Task: estimate the r²SCAN result for a neutral vacancy on the In sublattice (VIn) (site 1 of 2) in KScIn2Br6 (R3) (30-atom cell, from the pure elements).
Answer: defect formation energy 1.64 eV

Q: What does HSE06 give for a neutral Ag-on-In antisite (AgIn) in Mg9AgIn2 (P4/mmm) (48-atom cell, from the pure elements) (remark: doubtful: it includes the strain energy of another functional's geometry)?
A: The defect formation energy is 0.11 eV.

Q: What does OFR2 give for a neutral C-on-N antisite (CN) in TiNb3C2N2 (I4/mmm) (32-atom cell, from the pure elements) (remark: doubtful: it includes the strain energy of another functional's geometry)?
A: The defect formation energy is 1.15 eV.

Q: What does r²SCAN give for a neutral vanadium-on-Ta antisite in TaVPt6 (P4/mmm) (32-atom cell, from the pure elements)?
A: The defect formation energy is 0.53 eV.

Q: What does HSE06 give for a neutral vacancy on the Mn sublattice (VMn) in HfMnInS3 (Cmcm) (36-atom cell, from the pure elements) (remark: not the ground state; doubtful: it includes the strain energy of another functional's geometry)?
A: The defect formation energy is -0.05 eV.

Task: estimate the BLYP result for a neutral vacancy on the O sublattice (VO) (next to 3 Cd and 1 In) in CuCd6InO8 (P-42m) (32-atom cell, from the pure elements) (remark: doubtful: it includes the strain energy of another functional's geometry).
Answer: defect formation energy 2.65 eV

Task: estimate the r²SCAN result for a neutral vacancy on the Sn sublattice (VSn) in Ca2La3Sn3 (P63/mcm) (32-atom cell, from the pure elements).
Answer: defect formation energy 3.06 eV

Task: estimate the r2SCAN+D3(BJ) result for a neutral vacancy on the Nb sublattice (VNb) (site 1 of 4) in Nb15Ru (Pm-3m) (32-atom cell, Nb-rich).
Answer: defect formation energy 3.48 eV

Task: estimate the vdW-DF-cx result for a neutral vacancy on the S sublattice (VS) (site 1 of 2) in TiS2I2 (C2/m) (30-atom cell, from the pure elements) (remark: doubtful: it includes the strain energy of another functional's geometry).
Answer: defect formation energy 0.46 eV

Q: What does HSE06 give for a neutral vacancy on the Nb sublattice (VNb) (next to 5 Al, 7 Co and 4 Nb) in NbCoAl (Amm2) (36-atom cell, from the pure elements) (remark: doubtful: it includes the strain energy of another functional's geometry)?
A: The defect formation energy is 2.98 eV.

Q: What does HSE06 give for the neutral B interstitial (B_{i}) in Y8GeAs4S3 (R-3m) (32-atom cell, from the pure elements) (remark: doubtful: it includes the strain energy of another functional's geometry)?
A: The defect formation energy is 2.71 eV.

Task: estimate the LDA result for a neutral Hf vacancy in ScHfN2 (R-3m) (28-atom cell, from the pure elements) (remark: doubtful: it includes the strain energy of another functional's geometry).
Answer: defect formation energy 4.75 eV

Q: What does LDA give for a neutral vacancy on the Ag sublattice (VAg) in RbKAgP (Amm2) (32-atom cell, from the pure elements) (remark: doubtful: it includes the strain energy of another functional's geometry)?
A: The defect formation energy is 1.58 eV.

Q: What does PBEsol give for a neutral Tl-on-La antisite in LaYTl2S4 (P2/m) (32-atom cell, from the pure elements)?
A: The defect formation energy is 5.51 eV.

Task: estimate the rev-vdW-DF2 result for a neutral Se-on-Pt antisite (site 2 of 2) in SnPt4Se10 (P-3m1) (45-atom cell, from the pure elements) (remark: doubtful: it includes the strain energy of another functional's geometry).
Answer: defect formation energy 1.44 eV

Q: What does WC give for a neutral Ca-on-La antisite (site 1 of 4) in CaLa9Y2 (P4/mmm) (24-atom cell, from the pure elements) (remark: doubtful: it includes the strain energy of another functional's geometry)?
A: The defect formation energy is -0.08 eV.